Bi2TeO6 in Cmce by r2SCAN -> lattice constant a 5.383 Å, lattice constant b 16.64 Å, lattice constant c 5.388 Å, density 8.829 g/cm³, mean distance to the nearest neighbour 2.058 Å, shortest distance from Te to its first shell of neighbours 1.870 Å
Fe1 Nb3 Ru2 Ti6 in Cmmm, -1.5% strain applied along the [100] axis by HISS -> calculated band gap 0.00 eV
F5 Sb1 Sn1 in P1 by rev-vdW-DF2 -> formation energy -2.34 eV/atom
Co3 Cu4 Ir1 Te8 in R-3m by SevenNet-l3i5 (machine-learned potential) -> elastic constant C44 12.74 GPa, Poisson's ratio (Hill average) 0.374